Computed values

According to GGA-PBEsol, Cu$_3$Ag (space group P4/mmm) has a DOS near E$_F$ (about ±0.2 eV) of 0.290 states/eV per atom.

At the r²SCAN level, the (110) surface of CeO (space group Fm-3m) (12.2 Å film) shows a DOS near E$_F$ (about ±0.2 eV) of 1.357 states/eV per atom.

At the r²SCAN level, the (11$\bar{2}$0) face of InZr$_4$SiC$_2$ (space group P$\bar{6}$m2) (5.0 Å thin film) shows a DOS near E$_F$ (about ±0.2 eV) of 0.707 states/eV per atom.

According to HSE, a thin (101)-oriented layer of CuIrRu (film thickness ~10 Å) has a DOS near E$_F$ (about ±0.2 eV) of 0.661 states/eV per atom.

According to r²SCAN+SOC, the (11$\bar{2}$0) face of TaWVC$_3$ (space group P3m1) (9.2 Å thin film) has a DOS near E$_F$ (about ±0.2 eV) of 0.384 states/eV per atom.

At the optPBE-vdW level, the (010) surface of NiCo2Se4 (space group C2/m) (8.9 Å film) shows a DOS near E$_F$ (about ±0.2 eV) of 0.666 states/eV per atom.

According to r²SCAN+SOC, the (110) face of Mo$_{13}$V$_2$ (space group P$\bar{1}$) (8.3 Å thin film) has a DOS near E$_F$ (about ±0.2 eV) of 0.817 states/eV per atom.

At the LDA level, the (11$\bar{2}$0) face of ScYSe$_2$ (space group P$\bar{3}$m1) (9.5 Å thin film) shows a DOS near E$_F$ (about ±0.2 eV) of 0.876 states/eV per atom.

At the r²SCAN+SOC level, HfPdCuGa (space group F-43m) shows a DOS near E$_F$ (about ±0.2 eV) of 0.341 states/eV per atom and a ⟨v$_F$⟩ of 5.357 10⁵ m/s.

According to r²SCAN, FeSc$_3$C$_4$ (space group Immm) has a DOS near E$_F$ (about ±0.2 eV) of 0.309 states/eV per atom, a spin polarization around the Fermi energy of -23.90 % and a largest local spin magnetic moment μ$_{spin}$ of 1.921 μ_B.

According to HSE03, the (110) face of AlMo$_4$Nb$_5$ (space group P4/mmm) (4.6 Å thin film) has a DOS near E$_F$ (about ±0.2 eV) of 0.945 states/eV per atom.

At the r²SCAN level, the (11$\bar{2}$0) face of CuAg$_3$Co$_3$ (space group R3m) (5.3 Å thin film) shows a DOS near E$_F$ (about ±0.2 eV) of 0.515 states/eV per atom, a spin polarization around the Fermi energy of -42.97 % and a largest local spin magnetic moment μ$_{spin}$ of 2.109 μ_B.